Simulation summary

With PET-MAD-S 1.6 (machine-learned potential), we obtain for the intermetallic PtAu(100) surface in Cmmm (5.6 Å slab) a surface energy of 1.9 J/m2.
Calculations on vanadium replacing Ti in CdTiO$_{3}$ (cadmium titanate) in Pmc2$_{1}$ (1 in every 8 substituted) with HSE06 yield a calculated gap between filled and empty levels of 2.751 eV, a net spin moment of the cell of 1 μB and a largest spin moment on one atom of 0.810 μB.
Calculations on the Al$_{6}$AsSb$_{5}$(100) surface in C2 (6.4 Å slab) with TPSS (remark: doubtful: it includes the strain energy of another functional's geometry) yield a surface energy of 0.6 J/m2.
Calculations on Zn replacing vanadium (Zn$_{V}$) in L12 VCo$_{3}$ (1 in every 8 substituted) with r2SCAN+SOC yield a substitution energy of 1.4 eV.
With r2SCAN, we obtain for intermetallic Ru$_{2}$CoAl$_{3}$ in P4/mmm a density of states within about 0.2 eV of the Fermi level of 0.594 states/eV per atom.
With PBEsol, we obtain for intermetallic TaMnRuGa in F$\bar{4}$3m a calculated band gap of 0.0 eV.
Calculations on the intermetallic Ti$_{3}$Ru(110) surface in Fm$\bar{3}$m (4.4 Å slab) with r2SCAN yield a surface energy of 2.0 J/m2.
Calculations on Si replacing C (Si$_{C}$) in Y$_{2}$CS in R$\bar{3}$m (1 in every 7 substituted) with HSE06 yield a substitution energy of 0.7 eV.